Calculated properties

LDA on r²SCAN+rVV10 geometries run on freestanding ZrO₂ membrane with (1̄11) faces and 6 cation layers, derived from the monoclinic P21/c polymorph, with 2 H2O taken up on each face, doped with 1 La for Zr and 1 interstitial H per 44 Å² cell, dopants in the outermost cation layer (remark: not checked against measurements) finished: energy of solution of hexagonal La₂O₃ with uptake of H₂O and formation of monoclinic ZrO₂ = -0.973 eV per La